DFT results

crystal & space group & system & functional & remark & result & observed \\
\hline
Ag3 Al1 & C2/c, no. 15 & (001) facet, 9.4 Å film & r²SCAN & - & electron work function 4.6 eV & - \\
La2 Mo1 O6 & I4$_1$/acd, no. 142 & - & HSE & - & formation energy -3.0 eV per atom & - \\
Al2AsSb & Pmm2 & neutral H interstitial, 48-atom cell, from the pure elements & DFT-LDA & doubtful: it includes the strain energy of another functional's geometry & formation energy 0.9 eV & - \\
α-silver gallate & R$\bar{3}$m, no. 166 & point defect Zr$_\text{Ga}$, 1 in 7 & rSCAN & - & calculated max. energy gap near E$_F$ 1.125 eV; calculated energy gap between occupied and unoccupied states 0.000 eV & undoped AgGaO2 (α, R-3m): band gap 2.4 eV \\